Simulation summary

[r²SCAN] diamond cubic silicon (Fd-3m), complex formed by substitutional tellurium and substitutional boron, q = +1, C3v: average B–Si bond length (3 bonds of the defect B, 64-site supercell, single k-point) = 2.086 Å, net integrated spin magnetization = 0 Bohr magnetons